Simulation summary

amorphous In-Ga-Zn oxide (In:Ga:Zn = 1:4:1), Ga atom (bonded to 6 O; 3.63 Å from the defect) at interstitial H (charge +1; as a hydroxyl; nearest metals Ga at 2.3 Å, Zn at 2.4 Å, Zn at 2.4 Å, Ga at 2.7 Å and Ga at 3.0 Å); r2SCAN (remark: not checked against measurements; a learned potential made the glass; without the cell's charged background, about 0.2 eV higher per unit of positive charge; with the core hole its sign may differ); initial-state gallium 1s core-electron binding energy minus its mean value in the film without defects 0.26 eV; initial-state gallium 1s core-electron binding energy minus that of the same atom without the defect -0.08 eV
amorphous In-Zn oxide (In:Zn = 1:2), O atom (bonded to 1 In and 3 Zn; 3.70 Å from the defect) at an O vacancy holding one H (charge -1; as H on metal; the missing O was bonded to 1 In and 3 Zn; nearest metals Zn at 1.9 Å, Zn at 2.1 Å, In at 2.3 Å, Zn at 2.4 Å and Zn at 2.8 Å); HSE06 on r2SCAN geometries (remark: such values missed their lab check; a learned potential made the glass; it may ionize in a larger cell; metals trap two of the electrons, and in HSE06 such forms are almost never as stable as charge +1); nuclear quadrupole coupling constant C_Q of ¹⁷O 1.76 MHz
splitting of the B–O bond of B(OH)2-OSi(OH)3 (a molecular model of borosilicate glass) on reaction with HF in water, 1 extra explicit H2O, 1 M etchant, associative mechanism; PBE0-D3(BJ)/SMD//B3LYP-D4 (remark: this method missed its lab check); ΔG(separated reactants → adduct IM3) at 25 °C 40.7 kJ mol⁻¹; Gibbs free energy change from the separated reactants to the product complex at 25 °C 10.0 kJ mol⁻¹
a-In–Ga–Zn–O with cation ratio In:Ga:Zn = 5:1:6, O atom (bonded to 2 In, 1 Ga and 1 Zn; 2.63 Å from the defect) at an O vacancy with one H 2.5 Å away (charge -1; as H on metal; the missing O was bonded to 3 In; the metals nearest to the vacant site are In at 1.9 Å, In at 2.2 Å, In at 2.4 Å, In at 2.5 Å and Ga at 3.6 Å); r2SCAN (remark: not checked against measurements; a learned potential made the glass; it may ionize in a larger cell; metals trap two of the electrons, and in HSE06 such forms are almost never as stable as charge +1; includes a lasting rearrangement of the glass; without the cell's charged background, about 0.2 eV higher per unit of positive charge; with the core hole its sign may differ); initial-state oxygen 1s core-electron binding energy minus its mean value in the film without defects 0.53 eV; initial-state oxygen 1s core-electron binding energy minus that of the same atom without the defect 0.17 eV
2H-stacked MoS2 (P63/mmc) in which bromine substitutes for 2.08% of the sulfur atoms (impurity density 7.7×10²⁰ cm⁻³), bulk layered host, neutral dopants in periodic supercell geometry, lattice held at undoped r2SCAN+rVV10 values, site sym. 3m, w/o SOC; HSE06 on r2SCAN+rVV10 geometries (remark: not checked against measurements; another form is close in energy, and other methods may prefer it; its carriers are neither clearly free nor bound); shift ΔE of the lowest CBM-derived majority-spin level upon doping -0.501 eV; fraction of the majority-spin conduction-band-edge spectral weight in the lowest of its split levels 15 %; doping-induced shift of the second-lowest majority-spin CBM sublevel -0.056 eV; spectral weight of the second-lowest CBM-derived level (majority spin) 52 %; majority-spin doping-induced shift of the third-lowest split conduction band edge level 0.022 eV; spectral weight of the third-lowest component of the split conduction band edge, spin majority 26 %
wurtzite AlN [P63mc], Ga on Al's site next to interstitial H, charge 0, spin 1/2, about Cs symmetry; HSE06 (remark: this charge is never the stable one); combined contribution of all aluminum atoms to the net spin magnetisation 0.07 electrons; combined contribution of all gallium atoms to the net spin magnetisation 0.00 electrons; combined contribution of all hydrogen atoms to the net spin magnetisation 0.55 electrons; combined contribution of all nitrogen atoms to the net spin magnetisation 0.39 electrons
gas-phase dissociative ionization e⁻ + Ti(OMe)4 → Ti(OMe)3 + OCH3⁺ (rearranged) + 2 e⁻; CCSD(T)//ωB97X-D3(BJ) (remark: not checked against measurements); thermodynamic threshold energy at 0 K 11.30 eV
HfF4 (-111) surface, reaction Hf* + 4 F* + 3 Ga(NMe2)3(g) → Hf vacancy + HfF(NMe2)3(g) + 3 GaF(NMe2)2(g) at a top Hf atom (originally bonded to 6 F), 1.78 nm² surface cell; rev-vdW-DF2//r2SCAN+rVV10 (remark: r2SCAN+rVV10 missed its lab check on which materials etch); overall energy of reaction per atom etched 3.57 eV
InP (indium(III) phosphide), In antisite on the P site, μ_tot(q = +1) = 3 μB, μ_tot(q = 0) = 2 μB; HSE06 (remark: from an extrapolated curve; such barriers missed their lab check, and real ones can be far lower); classical barrier for electron capture at charge state +1 (configuration-coordinate diagram) 0.12 eV
SiFI3* → SiI3* + F* on Si-terminated HfSi(210) (b < c < a); harmonic transition-state theory on RPBE//rev-vdW-DF2 (remark: it probably has a faster way to split); log10 of the probability of reaction per surface impingement from the gas at 300 °C -4.3
C [Fd-3m], Mg on C's site next to S on C's site, charge +1, spin 1/2, about C3v symmetry, nucleus: S with 3 C at 1.75 Å and 1 Mg at 2.16 Å, part of the defect, 2.52 Å from the atom with the most spin; r2SCAN on HSE06 geometries (remark: the isotropic part lacks core polarization); isotropic ³³S hyperfine constant 262 MHz; anisotropic ³³S hyperfine parameter b (A∥ = a + 2b) 14.9 MHz
interfacial diffusion of B at the Ru(0001)/TiN(111) coincidence interface with Ti-terminated TiN, surface cell ratio 16:13, misorientation 13.9°, ε1 = 0.3% and ε2 = 0.3% in TiN; PBEsol (remark: the same calculation in r2SCAN missed its lab check; an idealized interface); segregation energy from the Ru lattice interior, most stable bulk site as reference (negative = stable segregation) -1.14 eV
Si0.5Ge0.5(100), with OH on each dimer's Si and H on its Ge, on alternate sides of the row, band of the Si-O stretch of OH bonded to Si (mixed with the bend of OH bonded to Si; motion of the slab's own bonds; the higher in wavenumber of 2 such; 2 modes per cell) at the reacting site before the step O-H* + MoO2Cl2 → O-MoO2Cl* + HCl, cell area 1.2 nm²; PBEsol (remark: not checked against measurements; one random arrangement of the alloy); IR band intensity per simulation cell (electric field along the surface normal) 1.5 km/mol
shorted capacitor with a tetragonal BaTiO3 (001) ferroelectric layer (P4mm) on SrRuO3(001) with SrO termination and under Pt(001), 17 cation planes ending in TiO2, cubic perovskite SrRuO3 and fcc Pt electrodes coherently matched to the film, abrupt single-domain model, P pointing from the top interface toward the bottom after self-switching from the opposite polarity; TASK on r2SCAN+rVV10 geometries (remark: the same calculation in HSE06 missed its lab check; sensitive to spin; a band edge is near the Fermi level in r2SCAN+rVV10, so carriers may spill into the film); electron injection barrier at the electrode from which the polarization points away 0.54 eV; Schottky barrier for electrons Φ_Bn (P toward the contact) 0.32 eV; hole Schottky barrier height with polarization pointing away from the interface 2.08 eV; Φ_p (P pointing toward the interface) 2.30 eV
C-substituted InSb (F-43m, 3.12% C occupancy on the In site, 4.5×10²⁰ cm⁻³), uncharged dopants in a regular array, lattice held at its r2SCAN+rVV10 size and shape before doping, -43m symmetry at the dopant; r2SCAN (remark: not checked against measurements); average bond length around C 2.349 Å; C off-centering distance 0.00 Å; average first-nearest-neighbor (1NN) distance at the host site prior to substitution 2.824 Å
amorphous In-Ga-Zn oxide (In:Ga:Zn = 1:2:1), Ga atom (bonded to 4 O; 3.00 Å from the defect) at interstitial H (charge +1; as a hydroxyl; nearest metals Ga at 2.5 Å, Zn at 2.5 Å, Zn at 2.6 Å, In at 2.8 Å and Ga at 3.0 Å); r2SCAN (remark: not checked against measurements; a learned potential made the glass; without the cell's charged background, about 0.2 eV higher per unit of positive charge; with the core hole its sign may differ); initial-state gallium 1s core-electron binding energy minus its mean value in the film without defects 0.33 eV; initial-state gallium 1s core-electron binding energy minus that of the same atom without the defect -0.28 eV